Computed values

- Sc4SbTe4 [C2/m], (001) surface: r2SCAN+rVV10 work function 4.35 eV